Computed values

With r2SCAN, we obtain for Y$_4$CoNi$_3$Sn$_2$ (space group Cm) a density of states within about 0.4 eV of the Fermi level of 0.716 states/eV per atom and an energy of mixing from Y2Ni2Sn and Y2Co2Sn in the Cmmm structure of 30.92 meV/atom. With HSE06, we obtain for Sc$_6$ZnAl$_5$ (space group Cmmm) a density of states within about 0.4 eV of the Fermi level of 0.347 states/eV per atom. Calculations on Co$_2$AgCu$_2$ (space group P3m1) with HSE06 yield a density of states within about 0.4 eV of the Fermi level of 0.295 states/eV per atom, a spin polarisation near the Fermi level of -23.91 % and a largest spin moment on one atom of 2.190 μB. Calculations on ZrNi$_2$Al$_5$ (space group I4/mmm) with M06-SX yield a density of states within about 0.4 eV of the Fermi level of 0.186 states/eV per atom. Calculations on TeSe (space group P2$_1$2$_1$2$_1$) with TASK (remark: doubtful) yield a density of states within about 0.4 eV of the Fermi level of 0.346 states/eV per atom. With PBEsol, we obtain for Ta$_5$Ru$_6$Pt (space group Immm) a density of states within about 0.4 eV of the Fermi level of 0.620 states/eV per atom, a shear modulus (Hill average) of 98.65 GPa, a Young's modulus (Hill average) of 264.7 GPa, a Poisson's ratio (Hill average) of 0.342, a longitudinal speed of sound in a polycrystal of 5.158 km/s and a transverse speed of sound in a polycrystal of 2.529 km/s. Calculations on Mg$_6$CuGa$_2$ (space group P$\bar{6}$2m) with LDA yield a density of states within about 0.4 eV of the Fermi level of 0.381 states/eV per atom. With MS-PBEl, we obtain for PdNiGe (space group P4/nmm) a density of states within about 0.4 eV of the Fermi level of 0.216 states/eV per atom. Calculations on Ba2Mg6Sn3 (space group P31m) with MS2 yield a density of states within about 0.4 eV of the Fermi level of 0.357 states/eV per atom. With PBEsol, we obtain for a neutral Va$_\text{Si}$ center (site 2 of 4) in Co$_3$Ni$_3$Si$_4$ (space group Pmm2) (30-atom cell) a density of states within about 0.4 eV of the Fermi level of 0.822 states/eV per atom, a spin polarisation near the Fermi level of -24.14 %, a net spin moment of the cell of 5.561 μB and a largest spin moment on one atom of 0.761 μB. With HSE06, we obtain for a neutral Zn vacancy in Rh3Zn (space group P63/mmc) (24-atom cell) a density of states within about 0.4 eV of the Fermi level of 0.682 states/eV per atom. Calculations on a neutral Fe-on-Al antisite in Fe2PdAl2B2 (space group Cmmm) (35-atom cell) with MGGAC yield a density of states within about 0.4 eV of the Fermi level of 0.326 states/eV per atom, a spin polarisation near the Fermi level of -13.06 %, a net spin moment of the cell of 19.33 μB and a largest spin moment on one atom of 3.062 μB. Calculations on a neutral Va$_\text{Pt}$ center in Mg$_5$Pt$_4$Zn$_4$ (space group P$\bar{1}$) (26-atom cell) with r2SCAN yield a density of states within about 0.4 eV of the Fermi level of 0.289 states/eV per atom. Calculations on a neutral Va$_\text{Te}$ center (next to 1 Mn and 2 Ti) in a sheet of Ti$_2$MnTe$_6$ (27-atom cell) with LDA yield a density of states within about 0.4 eV of the Fermi level of 0.610 states/eV per atom, a spin polarisation near the Fermi level of -19.86 %, a net spin moment of the cell of 8.006 μB and a largest spin moment on one atom of 2.900 μB. Calculations on RuNiGe$_4$ (space group Fmmm) with GAM yield a density of states within about 0.4 eV of the Fermi level of 0.420 states/eV per atom. With PBEsol, we obtain for an Al$_\text{Si}$ center in SrRh$_2$SiGe (space group Cmme) (1 in 6) a density of states within about 0.4 eV of the Fermi level of 0.472 states/eV per atom.